Simulation summary

- I₄InLi₂Na (P2/m): PET-MAD-S 1.6 (machine-learned potential) Hill-averaged shear modulus G_H 9.33 GPa, Hill-averaged Young's modulus 23.91 GPa, ν (Hill average) 0.281, v_L (polycrystal) 2.678 km/s, transverse sound velocity v_t of the polycrystalline aggregate 1.478 km/s, Debye temperature from elastic wave velocities 154.4 K
- CsPbO6I (P312): SevenNet-0 (machine-learned potential) Hill-averaged shear modulus G_H 14.73 GPa, Hill-averaged Young's modulus 37.84 GPa, elastic stiffness coefficient c11 90.07 GPa, elastic stiffness coefficient c12 47.28 GPa, elastic stiffness coefficient c13 7.34 GPa, elastic stiffness coefficient c33 26.35 GPa
- Au₂Co₂Mo (P3̄m1): EAM (force field) Hill-averaged shear modulus G_H 35.84 GPa, Hill-averaged Young's modulus 99.72 GPa, elastic stiffness coefficient c11 211.2 GPa, elastic stiffness coefficient c12 140.1 GPa, elastic stiffness coefficient c13 110.2 GPa, elastic stiffness coefficient c33 233.1 GPa
- Hg₃STe₂ (Imm2): PET-MAD-S 1.6 (machine-learned potential) Hill-averaged shear modulus G_H 12.92 GPa, Hill-averaged Young's modulus 35.22 GPa, ν (Hill average) 0.363, v_L (polycrystal) 2.802 km/s, transverse sound velocity v_t of the polycrystalline aggregate 1.299 km/s, Debye temperature from elastic wave velocities 137.0 K
- AsB₂Ga₂P₃ (Pm): SevenNet-l3i5 (machine-learned potential) Hill-averaged shear modulus G_H 53.39 GPa, Hill-averaged Young's modulus 136.9 GPa, ν (Hill average) 0.282, Vickers hardness H_V from an empirical formula 8.061 GPa, v_L (polycrystal) 6.445 km/s, transverse sound velocity v_t of the polycrystalline aggregate 3.551 km/s
- O₇ScSi₂Y (C2): PET-OMAD-S (machine-learned potential) Hill-averaged shear modulus G_H 60.77 GPa, Hill-averaged Young's modulus 160.0 GPa, largest normal-mode wavenumber at the simulation cell's Brillouin-zone center 1041 1/cm, formation energy referenced to the C2/m phases of Y₂Si₂O₇ and Sc₂Si₂O₇ -0.794 meV atom⁻¹, ν (Hill average) 0.316, v_L (polycrystal) 7.748 km/s
- N₄Nb₂WZr (P3m1): MACE-MPA-0 (machine-learned potential) Hill-averaged shear modulus G_H 131.4 GPa, Hill-averaged Young's modulus 342.7 GPa, elastic stiffness coefficient c11 461.7 GPa, elastic stiffness coefficient c12 183.0 GPa, elastic stiffness coefficient c13 220.1 GPa, elastic stiffness coefficient c33 456.7 GPa
- CsRbSSb₂Te₃ (P1): PET-MAD-S 1.6 (machine-learned potential) Hill-averaged shear modulus G_H 4.23 GPa, Hill-averaged Young's modulus 11.00 GPa, largest normal-mode wavenumber at the simulation cell's Brillouin-zone center 331.7 1/cm, formation energy referenced to the P1 phases of Rb₂Sb₂STe₃ and Cs₂Sb₂STe₃ -2.357 meV atom⁻¹, ν (Hill average) 0.300, v_L (polycrystal) 1.863 km/s
- Br₂ClCs₃H₃Rb₃ (Cm): DFT-PBEsol Hill-averaged shear modulus G_H 6.34 GPa, Hill-averaged Young's modulus 16.00 GPa, largest normal-mode wavenumber at the simulation cell's Brillouin-zone center 538.6 1/cm, formation energy referenced to the R3m phases of CsRbHCl and CsRbHBr 1.273 meV atom⁻¹, ν (Hill average) 0.263, v_L (polycrystal) 2.419 km/s
- BLi₂O₄Sc (I4̄): DFT-PBEsol Hill-averaged shear modulus G_H 41.81 GPa, Hill-averaged Young's modulus 110.2 GPa, elastic stiffness coefficient c11 151.7 GPa, elastic stiffness coefficient c12 56.23 GPa, elastic stiffness coefficient c13 90.21 GPa
- Bi2P2Te4I3Br (Cm): PET-OMat-S+D3(BJ) (machine-learned potential) Hill-averaged shear modulus G_H 9.22 GPa, Hill-averaged Young's modulus 23.87 GPa, largest normal-mode wavenumber at the simulation cell's Brillouin-zone center 276.8 1/cm, formation energy referenced to the Pm phases of BiPTe₂I₂ and BiPTe₂Br₂ 2.811 meV atom⁻¹, ν (Hill average) 0.294
- Co₅Mo₂Pt (Amm2): EAM (force field) (remark: doubtful: it relaxed to a cell whose proportions differ from the given one's by over 8%) Hill-averaged shear modulus G_H 54.17 GPa, Hill-averaged Young's modulus 146.6 GPa, largest normal-mode wavenumber at the simulation cell's Brillouin-zone center 294.3 1/cm, formation energy referenced to the P63/mmc phases of MoCo₃ and MoPt₃ -110.4 meV atom⁻¹, ν (Hill average) 0.353, v_L (polycrystal) 4.631 km/s
- MgPb2SnSeS3 (Pm): DFT-PBEsol Hill-averaged shear modulus G_H 30.65 GPa, Hill-averaged Young's modulus 78.57 GPa, largest normal-mode wavenumber at the simulation cell's Brillouin-zone center 232.0 1/cm, formation energy referenced to the P2/m phases of MgPb₂SnS₄ and MgPb₂SnSe₄ 3.068 meV atom⁻¹, ν (Hill average) 0.282, v_L (polycrystal) 3.976 km/s
- CdS₃Se₃Zn₅ (P3m1): PET-OMat-S (machine-learned potential) Hill-averaged shear modulus G_H 27.08 GPa, Hill-averaged Young's modulus 70.39 GPa, elastic stiffness coefficient c11 99.96 GPa, elastic stiffness coefficient c12 39.25 GPa, elastic stiffness coefficient c13 34.00 GPa, elastic stiffness coefficient c33 112.2 GPa
- Al₂BGaN₄ (Pm): PET-OMAD-S (machine-learned potential) Hill-averaged shear modulus G_H 121.2 GPa, Hill-averaged Young's modulus 306.6 GPa, ν (Hill average) 0.265, Vickers hardness H_V from an empirical formula 18.31 GPa, v_L (polycrystal) 9.509 km/s, transverse sound velocity v_t of the polycrystalline aggregate 5.380 km/s
- In₄S₂Se₃ (C2/m): MACE-MPA-0 (machine-learned potential) Hill-averaged shear modulus G_H 19.28 GPa, Hill-averaged Young's modulus 49.53 GPa, ν (Hill average) 0.284, v_L (polycrystal) 3.463 km/s, transverse sound velocity v_t of the polycrystalline aggregate 1.902 km/s, Debye temperature from elastic wave velocities 212.2 K